{"formula": "SrWO4 (strontium tungsten oxide)", "sg": "P21/c", "case": "(110) slab", "xc": "DFT (r2SCAN)", "remark": "perhaps lowered by a distortion", "surface energy γ [J/m2]": 0.38}
{"formula": "CaC5 (calcium carbide)", "sg": "Cmmm", "xc": "DFT (r2SCAN)", "net magnetic moment μ [μB/atom]": 0.00}
{"formula": "Ti4Cu12SiO16", "sg": "I23", "xc": "r2SCAN with independent particles and HSE06's gap, where absorption reaches 1 per μm", "remark": "by direct transitions alone, 0.27 eV above the indirect gap", "absorption onset (α = 1 μm⁻¹) [eV]": 3.62}
{"formula": "TiTa4B10 (titanium tantalum boride)", "sg": "Cmmm", "xc": "DFT (r2SCAN)", "B0 [GPa]": 307}
{"formula": "Zr6WRe2 intermetallic", "sg": "Cmcm", "case": "gap: HSE06, wavelength: 365, period: 100, width: 30, height: 150", "xc": "r2SCAN, with independent particles", "film n at 365 nm": 3.23, "film extinction coefficient at 365 nm": 3.07}
{"formula": "Ni2MnS3", "sg": "P63/mmc", "case": "gap: own, wavelength: 193, period: 100, width: 30, height: 150", "xc": "Meep, on r2SCAN", "ER of the wire-grid polarizer (WGP) at 193 nm [dB]": 30.8, "WGP transmission T (λ = 193 nm) [%]": 27}
{"formula": "MnGe2O5", "sg": "Pnma", "case": "temperature: 300", "xc": "Boltzmann equation in r2SCAN", "remark": "without scattering by spins", "κl,avg (300 K, phonon BTE, r2SCAN) [W m⁻¹ K⁻¹]": 4.60, "smallest principal value of the lattice thermal conductivity tensor at 300 K calculated with the r²SCAN functional [W m⁻¹ K⁻¹]": 1.96, "maximum-to-minimum directional phonon thermal conductivity ratio at 300 K from the r²SCAN functional": 5}
{"formula": "TlPbF3 (thallium lead fluoride)", "sg": "R3m", "xc": "HSE06 with spin-orbit coupling", "calculated VBM–CBM gap [eV]": 4.17}
{"formula": "Ta2Li2TeO9", "sg": "R3c", "xc": "DFT (r2SCAN)", "net magnetic moment μ [μB/atom]": 0.00}
{"formula": "Mg2SeS(113)", "sg": "P-4m2", "xc": "DFT (r2SCAN)", "surface energy γ [J/m2]": 0.76}
{"formula": "orthorhombic AlAgO2", "xc": "DFT (r2SCAN)", "density [g/cm^3]": 5.44, "E_compound − E_competing phases [meV atom⁻¹]": 83, "E_coh [eV per atom]": 5.13}
{"formula": "MnRh2O4 (manganese rhodium oxide)", "sg": "P2/m", "xc": "hybrid DFT (HSE06)", "remark": "without scattering by spins", "BTE-calculated a-axis lattice thermal conductivity κL at T = 300 K at the HSE06 level [W m⁻¹ K⁻¹]": 12.13, "lattice thermal conductivity along the b axis at 300 K from the Boltzmann transport equation with HSE06 [W m⁻¹ K⁻¹]": 14.70, "lattice thermal cond. κ_latt ∥ c (T = 300 K, HSE06, Boltzmann eq.) [W m⁻¹ K⁻¹]": 4.57, "isotropic average of κl at 300 K in the absence of isotopic disorder (HSE06 Boltzmann transport calculation) [W m⁻¹ K⁻¹]": 10.02, "lattice contribution to the thermal conductivity at 300 K, maximum over all directions (Boltzmann transport, HSE06) [W m⁻¹ K⁻¹]": 14.70}